{"compound": "hexagonal C2 Ge1 Mo4 Sb1", "space_group": "P-6m2", "system": "keeping the Nb4GeC2Sb lattice", "method": "HSE06 hybrid DFT", "computed E_g [eV]": 0.00}
{"compound": "rhombohedral C3 Si11", "space_group": "R3m", "method": "r2SCAN meta-GGA", "computed E_g [eV]": 0.00}
{"compound": "monoclinic S1 Se1 Si1", "space_group": "Cc", "method": "HSE06 hybrid DFT", "computed E_g [eV]": 3.78}
{"compound": "rhombohedral Bi1 P3 S2 Te4", "space_group": "R3m", "method": "HSE06+D3(BJ)", "computed E_g [eV]": 0.20}
{"compound": "rhombohedral Au1 Te2 Y1", "space_group": "R3m", "method": "DFT-LDA", "computed E_g [eV]": 0.00}
{"compound": "hexagonal Ba1 C1 F2 Mg1 O3", "space_group": "P6_3/m", "method": "HSE03", "computed E_g [eV]": 7.47}
{"compound": "trigonal Cu2 Hf1 P2", "space_group": "P-3m1", "system": "P = 8 GPa", "method": "HSE12s", "computed E_g [eV]": 0.00}
{"compound": "monoclinic Al4 As4 Ga1 In1 P2", "space_group": "Cm", "system": "+3% equibiaxial strain in (100)", "method": "r2SCAN+D3(BJ)-ATM", "computed E_g [eV]": 1.53}